Pb2CGe [R3m] / PET-OMat-S (machine-learned potential) / frequency of the lowest Γ-point optical mode (negative values denote imaginary frequencies) 39.31 cm^-1
Ti2HfCN2 [P-3m1] / MACE-MPA-0 (machine-learned potential) / frequency of the lowest Γ-point optical mode (negative values denote imaginary frequencies) 120.1 cm^-1
trigonal Ti3Ta3Ru4Cu2 [P-3m1, No. 164] / DFT (PBE) / frequency of the lowest Γ-point optical mode (negative values denote imaginary frequencies) 49.61 cm^-1
tetragonal Pb3S2Se [I4/mmm, No. 139] / DFT (PBEsol) / frequency of the lowest Γ-point optical mode (negative values denote imaginary frequencies) 27.72 cm^-1